At the DD-PBE0 on HSE06 geometries level, the complex formed by a Ga-site vacancy and interstitial F in wurtzite GaN (charge -1, spin 1/2, about C1 symmetry, nucleus: Ga with 4 N at 1.94 to 1.95 Å, 4.69 Å from the atom with the most spin) (remark: rough, as it's sensitive to the k-mesh; the isotropic part lacks core polarization) shows an isotropic ⁶⁹Ga hyperfine coupling a of 10.3 MHz and an axial ⁶⁹Ga hyperfine coupling b (A∥ = a + 2b) of 2.15 MHz.